Computed values

Q: What does ωB97M-V//r2SCAN+rVV10 give for the reaction Mo(CO)6 → Mo(CO)5* + CO at a full inhibitor layer of butyl(dimethylamino)dimethylsilane (bound by SiMe2(nBu)(NMe2) + H* → SiC6H15* + C2H7N; 2.1 per nm²) on amorphous SiO2 with 4.1 OH per 100 Å² of surface (1.45 nm² supercell) (remark: not checked against measurements; one patch of a glass that a learned potential made; the slab has a lower form)?
A: The transition-state energy (relative to the separated reactants) is 1.00 eV, the activation barrier (from the adsorbed state) is 1.48 eV, the shift of the transition-state energy by the inhibitor (inhibited less uninhibited surface, each at its best site) is 0.78 eV, the reaction energy (from the separated reactants to the adsorbed products) is 0.68 eV and the reaction energy (from the separated reactants to the separated products) is 0.69 eV.